Computed values

Compound & Symmetry & Case & Functional & Result \\
\hline
cubic Laves phase NbCr2 & - & - & SCAN & DOS within ~0.4 eV of EF 1.039 states/eV per atom \\
magnesium platinum arsenide MgPt5As & P4/mmm & - & LDA & DOS within ~0.4 eV of EF 0.446 states/eV per atom \\
ZrAuIn2 intermetallic & P4/mmm & - & r²SCAN & DOS within ~0.4 eV of EF 0.400 states/eV per atom \\
Sc6SbS4 & P21/m & Bi substituting for Sb, 1 in 4 & r²SCAN & DOS within ~0.4 eV of EF 0.583 states/eV per atom \\
InAlPSb & P3m1 & neutral P-on-Sb antisite, 36-atom cell & optB88-vdW & DOS within ~0.4 eV of EF 0.090 states/eV per atom \\
ScAgGa intermetallic & P-6m2 & - & LDA & DOS within ~0.4 eV of EF 0.630 states/eV per atom \\
hafnium zirconium titanium nitride HfZrTi4N6 & Cm & - & r²SCAN & DOS within ~0.4 eV of EF 0.392 states/eV per atom; formation energy referenced to the C2/m phases of HfTi2N3 and ZrTi2N3 0.748 meV/atom \\
ZrPtSe2Te2 & P-3m1 & Bi substituting for Pt, 1 in 4 & HSE06 & DOS within ~0.4 eV of EF 0.237 states/eV per atom \\
3R-NbS2 & - & - & r2SCAN+rVV10 & DOS within ~0.4 eV of EF 0.698 states/eV per atom \\
barium copper oxide Ba2CuO3 & Immm & N substituting for O (next to 2 Cu), 6.67% N & r²SCAN & DOS within ~0.4 eV of EF 0.171 states/eV per atom \\
Y2ScGa9 & P4/mmm & neutral Ga vacancy (site 1 of 4), 24-atom cell & r2SCAN+SOC & DOS within ~0.4 eV of EF 0.361 states/eV per atom \\
palladium copper telluride PdCuTe4 & P2/m & neutral H interstitial, 24-atom cell & r²SCAN & DOS within ~0.4 eV of EF 0.490 states/eV per atom \\